Formula	Case	Functional	Remark	Energy relative to H on the surface [eV]
atomic hydrogen incorporated interstitially just below the (110)-oriented W surface	the most weakly bound atom of an adsorbed layer of 10.5 H atoms/nm² (6 per cell), with the others left on the surface, most stable site up to 2.15 Å deep	RPBE on rescaled rev-vdW-DF2 geometries	the same calculation in rev-vdW-DF2 missed its lab check on pure metals	1.32
subsurface interstitial H under the stepped Ru(10-15) surface	the most weakly bound atom of an adsorbed layer of 9.9 H atoms/nm² (10 per cell), with the others left on the surface, most stable site 2.15 to 4.3 Å deep	RPBE on rescaled rev-vdW-DF2 geometries	the same calculation in rev-vdW-DF2 missed its lab check on pure metals	0.69
atomic hydrogen incorporated interstitially just below the (100)-oriented Mo surface	the most weakly bound atom of an adsorbed layer of 10.1 H atoms/nm² (8 per cell), with the others left on the surface, most stable site up to 2.15 Å deep	r²SCAN+rVV10 on rescaled rev-vdW-DF2 geometries	the same calculation in rev-vdW-DF2 missed its lab check on pure metals	0.88